Simulation summary

CaGa4O7 (C2/c), S_O (site 1 of 4), 1 in every 14 substituted by DFT-PBEsol → substitution energy 2.91 eV
InAl3P4 (R3m), Ti_In, 1 in every 4 substituted by DFT-HSE06 (remark: doubtful: it includes the strain energy of another functional's geometry) → substitution energy -0.19 eV
Hf2Ge (I4/mcm), Cu_Ge, 1 in every 8 substituted by DFT-r2SCAN → substitution energy 1.99 eV
MnPtCu2 (P4/mmm), Zn_Pt, 1 in every 8 substituted by DFT-r2SCAN → substitution energy 1.47 eV
strontium thioaluminate (Cccm), Zn_Al, 1 in every 12 substituted by DFT-HSE06 (remark: doubtful: it includes the strain energy of another functional's geometry) → substitution energy 3.30 eV
HfTi3O8 (Immm), S_O (site 2 of 3), 1 in every 32 substituted by DFT-HSE06 → substitution energy 4.42 eV
ScGa2AlN4 (Pm), Hf_Sc, 1 in every 4 substituted by PET-OMat-S+D3(BJ) (machine-learned potential) → substitution energy 0.26 eV
Cu3SbSe4 (Pmn2_1), P_Se (site 1 of 3), 1 in every 16 substituted by DFT-PBEsol → substitution energy 0.49 eV
Pb2CdSeTe2 (P-3m1), As_Te, 1 in every 8 substituted by DFT-HSE06 (remark: doubtful: it includes the strain energy of another functional's geometry) → substitution energy 1.65 eV
Mg6SiO8 (Fm-3m), Au substituting for Mg, 1 in 12 by DFT (LDA) (remark: doubtful: it includes the strain energy of another functional's geometry) → substitution energy 8.27 eV
AlB2-type vanadium diboride (P6/mmm), Cl_B, 1 in every 16 substituted by SCAN (remark: doubtful: it includes the strain energy of another functional's geometry) → substitution energy 8.72 eV
Sr2AuZn4Sn3 (C222), Ag_Zn (site 2 of 3), 1 in every 12 substituted by DFT-HSE06 → substitution energy 0.03 eV
Ge5Si2 (Cm), P substituting for Si (site 3 of 4), 1 in 12 by PET-OMat-S (machine-learned potential) → substitution energy 0.29 eV
BaAuSn3 (I4mm), Pd_Au, 1 in every 5 substituted by DFT-PBEsol (remark: doubtful) → substitution energy -0.74 eV
La5P4S (C2/m), Se substituting for P (site 1 of 2), 1 in 12 by DFT (LDA) (remark: doubtful: it includes the strain energy of another functional's geometry) → substitution energy -1.19 eV
InGaS2Se (Cm), Br_S (next to 1 Ga and 2 In), 1 in every 12 substituted by DFT-PBEsol → substitution energy 1.14 eV
BaLaO (P4/nmm), S_O, 1 in every 8 substituted by SevenNet-0 (machine-learned potential) (remark: doubtful: it relaxed to a cell whose proportions differ from the given one's by over 8%) → substitution energy 4.12 eV
Hf2TiGeO8 (Cmmm), Si_Ge, 1 in every 4 substituted by MACE-MPA-0+D3(BJ) (machine-learned potential) (remark: doubtful) → substitution energy -2.47 eV
majindeite (Mg2Mo3O8), Zn_Mo, 1 in every 6 substituted by DFT-PBEsol (remark: doubtful: a label or description may not fit the structure that was computed) → substitution energy 2.02 eV
La4GaSn3 (Pmm2), Pb_Ga, 1 in every 4 substituted by DFT (LDA) (remark: doubtful: it includes the strain energy of another functional's geometry) → substitution energy -0.29 eV
La3Pt9AlB2 (P-3m1), Lu_La (6-fold site), 1 in every 6 substituted by BEEF-vdW (remark: doubtful: it includes the strain energy of another functional's geometry) → substitution energy 0.45 eV
BaZn2Ga6 (P4/mmm), Li_Ga (10-fold site), 1 in every 24 substituted by DFT-r2SCAN → substitution energy -0.94 eV
TiNb2Mo3 (P4/mmm), Ta_Nb, 1 in every 8 substituted by DFT-PBEsol → substitution energy -0.10 eV
Ga4AlN3P2 (C2), Si_Ga (4-fold site), 1 in every 12 substituted by WC (remark: doubtful: it includes the strain energy of another functional's geometry) → substitution energy 0.43 eV
inverse spinel magnesium indate (Imma), Pb_In (6-fold site), 1 in every 8 substituted by DFT-r2SCAN → substitution energy 2.97 eV
IrGe4 (P3_121), Sc_Ir, 1 in every 6 substituted by DFT-PBEsol → substitution energy 1.69 eV
YNiZn4 (P-6m2), Cd substituting for Zn (6-fold site), 1 in 24 by DFT-r2SCAN → substitution energy 0.59 eV
CsK2Sb (Fm-3m), As substituting for Sb, 1 in 8 by SOGGA → substitution energy 0.54 eV
Sn2Se3Te (Pm), Ge_Sn (next to 5 Se and 1 Te), 1 in every 8 substituted by r2SCAN+rVV10 → substitution energy 0.99 eV
Cd5HgS3Se3 (P3m1), Al substituting for Cd (site 1 of 5), 1 in 15 by DFT-HSE06 (remark: doubtful: it includes the strain energy of another functional's geometry) → substitution energy 0.24 eV
SrMgCu2Si2 (P-3m1), Sn_Mg, 1 in every 4 substituted by DFT (LDA) → substitution energy 1.44 eV
Ta5WC6 (C2/m), Si substituting for C (next to 4 Ta and 2 W), 1 in 18 by MACE-MPA-0 (machine-learned potential) → substitution energy 2.00 eV